First-principles data

Within r2SCAN, NiMoTi (Fmmm) is found to have a volume of 14.2 Å³/atom.